Computed values

Formula; Space group; Case; Method; Remark; Result
Ge2Te3; -; Al substituting for Ge (4-fold site) in a sheet, 25% Al; BLYP; -; work function φ 5.00 eV
Mg5NiO6; C2/m, no. 12; neutral interstitial H atom, 36-atom cell; RS-DDH; -; "calculated width of the largest electronic gap close to EF 4.304 eV; calculated energy gap between occupied and unoccupied states 4.304 eV; total spin magnetic moment of the cell 5 μB; largest single-site spin moment (m_max) 1.701 μB"
L21 YCu2In; -; (110) face, 9.2 Å film; HSE06; doubtful: the cells may differ in a second way, such as a distortion that only some of them made, so their differences needn't come from the stated change; density of electronic states g(E) within roughly 0.2 eV on either side of the Fermi level 0.398 states/eV per atom
SnF3; Fm-3m, no. 225; (001) face, 4.3 Å film; HSEsol; -; calculated smallest valence-to-conduction band gap at the same k-point 4.694 eV